DFT results

[PBEsol] Zr3VO8 [Pm-3m]: volume = 10.3 Å³ per atom
[AM05] AuCu5Sn6 [P-3m1]: density of states within about 0.4 eV of the Fermi level = 0.319 states/eV per atom
[PBE0@PBE] Al5InAs3P3 [P1]: theoretical band gap = 2.78 eV
[rVV10] Pb2TiSnO6 [P4mm]: shear modulus (Hill average) = 35.97 GPa, Young's modulus (Hill average) = 92.96 GPa, elastic constant C11 = 190.8 GPa, elastic constant C12 = 101.2 GPa, elastic constant C13 = 67.42 GPa
[PBE+D3(BJ)] Mo3ReS8 [P-6m2]: net moment = 0.02 μB per atom
[PET-OMat-S (machine-learned potential)] Ta3Nb2C5 [C2/m], +2.4% biaxial strain in the (001) plane: energy relative to the unstrained cell = 22.93 meV/atom, mean in-plane stress, positive in tension = 13.18 GPa
[PBE] CdHgPbSe3 [P-6]: energy of formation = -0.11 eV per atom
[PBEsol] TeMoO6, sheet, on the lattice of WMoO6: density of states within about 0.2 eV of the Fermi level = 0.151 states/eV per atom
[r2SCAN] calcite-type FeCO3, +3% uniaxial strain along [1-100], other dimensions held: density of states within about 0.2 eV of the Fermi level = 0.823 states/eV per atom, spin polarisation near the Fermi level = -100 %, largest spin moment on one atom = 3.687 μB, energy relative to the unstrained cell = 5.609 meV/atom, uniaxial stress, positive in tension = 6.653 GPa [experiment: unstrained FeCO3 (calcite type, R-3c): ordered moment 5 μB (for Fe, neutron diffraction)]
[PBEsol] wurtzite BeO: mean electronic relative permittivity = 3.122 [experiment: electronic permittivity 3 (wurtzite)]
[PBEsol] Li3AuH4O4 [Cm]: density = 4.463 g/cm³, mean distance to the nearest neighbour = 1.327 Å, lattice constant a = 10.56 Å, lattice constant b = 6.529 Å, lattice constant c = 3.084 Å, β of the conventional cell = 90.16 °
[PET-OMat-S (machine-learned potential)] ordered W0.5Mo0.5Si2 [P2], -1% biaxial strain in the (001) plane: energy relative to the unstrained cell = 3.998 meV/atom, mean in-plane stress, positive in tension = -4.736 GPa